Simulation summary

Formula  Space group  Case  Theory  Remark  Result
NbPd8 intermetallic  I4/mmm  -  PBEsol  -  frequency of the lowest Γ-point optical mode (negative values denote imaginary frequencies) 124.1 1/cm
niobium iridium palladium silicide Nb2IrPdSi2  Pmc21  As-on-Si substitution (As_{Si}) (site 1 of 2), 1 out of 8  r2SCAN  -  a 3.798 Å; lattice parameter b 7.365 Å; c-axis length 6.442 Å; average of the 9 shortest interatomic distances from the doping site 2.625 Å; relative change in volume per atom 0.739 %
FeGa2Al6 intermetallic  P-62m  (10-10)-oriented surface, t_film = 12.1 Å  PBEsol  -  net magnetization 0.06 μ_B/atom
Ti2NbAl3 intermetallic  P-3m1  (10-10)-oriented surface, t_film = 7.8 Å  PBEsol  -  DOS within ~0.2 eV of EF 0.906 states/eV per atom
silver lead manganese chloride Ag2PbMnCl6  R-3  (11-20)-oriented surface, t_film = 13.3 Å  r²SCAN+rVV10  doubtful: the result may have an error that comes from the set-up or the analysis  max. atomic spin moment ms 4.559 μ_B
Ca2ZnNAs  P21/m  (010)-oriented surface, t_film = 5.7 Å  PBEsol  -  surface energy 1.10 J/m^2
CsRbBi2S4  C2  -  PET-MAD-S 1.6 (machine-learned potential)  -  shear modulus (VRH average) 6.60 GPa; VRH-averaged elastic modulus E 17.14 GPa; νH 0.298; longitudinal sound speed in the polycrystalline material 2.288 km/s; transverse elastic wave velocity in the polycrystal 1.227 km/s; Debye temperature ΘD from the average sound velocity 123.3 K
Li2PbGeSe4  I-42m  neutral antisite Se on the Pb sublattice (Se_{Pb}), pure-element reservoirs, 32-atom supercell  vdW-DF-cx  doubtful: it includes the strain energy of another functional's geometry  formation energy 2.32 eV